| Crystal | Space group | Case | Functional | Longest distance from Ru to its first shell of neighbours [Å] | Strain normal to the (100) plane [%] |
|---|---|---|---|---|---|
| Ru₆TaTi₅ | Cmmm | (100) biaxial strain, ε = -1% | r2SCAN meta-GGA | 2.686 | 0.846 |